WC predicts that Ag3Ba2Sn5 in C222 has an average DOS within approximately ±0.4 eV of the Fermi level of 0.375 states/eV per atom.
HISS gives As substituting for Ir (site 1 of 2) in TaIr in Pmma (1 in 12) an average DOS within approximately ±0.4 eV of the Fermi level of 0.538 states/eV per atom.
BEEF-vdW gives MoTaW6 in Cmmm an average DOS within approximately ±0.4 eV of the Fermi level of 0.414 states/eV per atom.
DFT-LDA predicts that Cl_Se (next to 1 Mo and 2 V) in MoSe4V in Pmma (x_Cl = 12.5%) has an average DOS within approximately ±0.4 eV of the Fermi level of 0.397 states/eV per atom, a total magnetic moment per cell of 0.000 Bohr magnetons and a largest atomic spin magnetic moment of 0.000 Bohr magnetons.
vdW-DF2 predicts that Al2BFe6 in P-62m has an average DOS within approximately ±0.4 eV of the Fermi level of 0.816 states/eV per atom, a degree of spin polarisation around EF of -23.04 % and a largest atomic spin magnetic moment of 2.074 Bohr magnetons.
DFT (PBEsol) predicts that V_O[0] (3-fold site) in BiMgO6Rh2 in R3 (supercell size: 40 atoms) (remark: doubtful: the average over energy may be far from the value at the Fermi level itself, and can even change the other way) has an average DOS within approximately ±0.4 eV of the Fermi level of 0.352 states/eV per atom.
SG4 predicts that H_i[0] in Ge2Rh3 in P-3m1 (supercell size: 30 atoms) has an average DOS within approximately ±0.4 eV of the Fermi level of 0.275 states/eV per atom.
HSEsol predicts that GaIr2Mn3Pt10 in Pmm2 (closely spaced impurity pair) has an average DOS within approximately ±0.4 eV of the Fermi level of 0.469 states/eV per atom, a degree of spin polarisation around EF of 10.89 %, a total magnetic moment per cell of 14.1 Bohr magnetons and a largest atomic spin magnetic moment of 4.327 Bohr magnetons.
HISS gives Ag_Rh in PtRhScSn in I-4m2 (1 of 8 replaced) an average DOS within approximately ±0.4 eV of the Fermi level of 0.232 states/eV per atom.
DFT (PBEsol) gives Sn_Sb[0] in AuSbSn in P3m1 (supercell size: 27 atoms) (remark: doubtful) an average DOS within approximately ±0.4 eV of the Fermi level of 0.511 states/eV per atom.
DFT (PBEsol) predicts that W substituting for Mo in MoNi5 in P-62m (1 in 6) has an average DOS within approximately ±0.4 eV of the Fermi level of 1.121 states/eV per atom.
r2SCAN meta-GGA predicts that BCr5Si3 in P6_3/mcm has an average DOS within approximately ±0.4 eV of the Fermi level of 0.603 states/eV per atom, a degree of spin polarisation around EF of 4.58 % and a largest atomic spin magnetic moment of 1.218 Bohr magnetons.
DFT (PBEsol) predicts that a neutral Mn-on-Ti antisite in Ti2WMn3 in P4/mmm (24-atom cell) has an average DOS within approximately ±0.4 eV of the Fermi level of 0.699 states/eV per atom, a total magnetic moment per cell of 0.000 Bohr magnetons and a largest atomic spin magnetic moment of 0.000 Bohr magnetons.
SG4 gives Mo3Ti5 in Pmm2 an average DOS within approximately ±0.4 eV of the Fermi level of 1.460 states/eV per atom.
TM predicts that F_S in rock-salt scandium monosulphide in Fm-3m (1 of 16 replaced) has an average DOS within approximately ±0.4 eV of the Fermi level of 0.539 states/eV per atom.
DFT (PBEsol) gives Cu_Ta in alpha-elemental tantalum (1 of 32 replaced) (remark: doubtful) an average DOS within approximately ±0.4 eV of the Fermi level of 1.220 states/eV per atom.
HSE12s gives N substituting for O (next to 2 Ta) in Ba2FeTaO6 in P4/mmm (1 in 24) (remark: not the ground state) an average DOS within approximately ±0.4 eV of the Fermi level of 0.066 states/eV per atom, a degree of spin polarisation around EF of 46.20 % and a largest atomic spin magnetic moment of 4.220 Bohr magnetons.
DFT (PBEsol) predicts that Ca_Pt in moncheite (platinum ditelluride) (1 of 18 replaced) (remark: doubtful: it relaxed to a cell whose proportions differ from the given one's by over 8%) has an average DOS within approximately ±0.4 eV of the Fermi level of 0.369 states/eV per atom.
HISS predicts that Ba8Sb5Te in I-4 has an average DOS within approximately ±0.4 eV of the Fermi level of 0.650 states/eV per atom.
rev-vdW-DF2 gives NbS8Zr3 in R-3m an average DOS within approximately ±0.4 eV of the Fermi level of 0.318 states/eV per atom.
WC gives Sc6Si2SnZn6 in C2/m an average DOS within approximately ±0.4 eV of the Fermi level of 0.696 states/eV per atom.
rVV10 gives Cl substituting for S (site 3 of 3) in TaMo3S6Se2 in P-6m2 (1 in 18) an average DOS within approximately ±0.4 eV of the Fermi level of 0.396 states/eV per atom.
r2SCAN meta-GGA predicts that MoV6 in P-1 has an average DOS within approximately ±0.4 eV of the Fermi level of 1.353 states/eV per atom.
HSE06 hybrid DFT gives N_i[0] in C2GaHf3 in P6_3/mmc (supercell size: 36 atoms) an average DOS within approximately ±0.4 eV of the Fermi level of 0.208 states/eV per atom.
r2SCAN+SOC gives Mg_Pt in Cu3Pt in Pm-3m (1 of 8 replaced) an average DOS within approximately ±0.4 eV of the Fermi level of 0.342 states/eV per atom.
DFT (PBEsol) predicts that As3Y5 in P-31m has an average DOS within approximately ±0.4 eV of the Fermi level of 0.719 states/eV per atom.
BEEF-vdW predicts that CoFe2 in P-3m1 has an average DOS within approximately ±0.4 eV of the Fermi level of 0.737 states/eV per atom, a degree of spin polarisation around EF of -47.12 % and a largest atomic spin magnetic moment of 2.549 Bohr magnetons.
r2SCAN meta-GGA predicts that W11Mo5 in Pm has an average DOS within approximately ±0.4 eV of the Fermi level of 0.477 states/eV per atom.
r2SCAN+rVV10 predicts that Al4FeOs in Pmc2_1 has an average DOS within approximately ±0.4 eV of the Fermi level of 0.418 states/eV per atom, a degree of spin polarisation around EF of 15.31 % and a largest atomic spin magnetic moment of 1.524 Bohr magnetons.
HSE06 hybrid DFT gives Li_Mg in In2LaMgPd4 in R-3m (1 of 4 replaced) an average DOS within approximately ±0.4 eV of the Fermi level of 0.395 states/eV per atom.
HISS predicts that Bi2La5Te4Y in C2 has an average DOS within approximately ±0.4 eV of the Fermi level of 0.436 states/eV per atom and a mixing enthalpy with respect to Immm Y3BiTe2 and Immm La3BiTe2 of 4.325 meV per atom.
HISS predicts that Nb substituting for Zr (next to 12 Al and 4 Zr) in YZr3Al8 in R3m (1 in 12) has an average DOS within approximately ±0.4 eV of the Fermi level of 0.284 states/eV per atom.